First-principles data

Within MACE-MPA-0 (machine-learned potential), a neutral vacancy on the Al sublattice (V_Al) in alpha-LiAlO2 (28-atom cell, chemical potentials of the pure elements) is found to have a formation energy of 11.63 eV.

Within PET-MAD-S 1.6 (machine-learned potential), a neutral vacancy on the Zr sublattice (V_Zr) in Zr2InC MAX phase (32-atom cell, chemical potentials of the pure elements) is found to have a formation energy of 4.68 eV.

Within RPBE, ordered PbS0.8Se0.2 (space group #12) is found to have a calculated smallest direct gap of 0.572 eV.

Within PBEsol, a (110) surface slab of MgSc2Al (around 7 Å in thickness) is found to have a density of states within about 0.2 eV of the Fermi level of 0.940 states/eV per atom.

Within PBE, an ordered Hf0.5Ti0.5O2(110) slab (space group #109) (7.1-Å-thick slab) (remark: doubtful: it includes the strain energy of another functional's geometry) is found to have a surface energy of 0.93 J/m².

a Ti3O5(001) slab (space group #63) (5.0-Å-thick slab) was studied in PBEsol, where its mean distance to the nearest neighbour equals 1.853 Å, its distance between the film's outermost nuclei equals 3.107 Å and its shortest distance between two atoms equals 1.787 Å.

Within rSCAN, a 2D form of HfTiN2Cl2 (space group #11) (1-layer slab) is found to have an ionization potential of 6.66 eV.

A 2D form of CdI2-type SnSe2 (2 ML) was studied in r2SCAN+rVV10, where its ionization potential equals 6.28 eV.

Within rev-vdW-DF2, C49 HfSi2 is found to have a density of states within about 0.2 eV of the Fermi level of 0.243 states/eV per atom.

Within PBEsol, Cd2ZnCuGe2O8 (space group Pm) is found to have a net magnetic moment of 0.07 μB per atom.

Within PBE, the (110) surface of AuIn4 (space group Ccce) (5.7 Å film) is found to have a work function of 4.03 eV.

Neutral interstitial Ga (Ga_i) in InGa2AlO6 (space group #146) (40-atom cell, chemical potentials of the pure elements) was studied in PBE, where its formation energy equals 6.08 eV.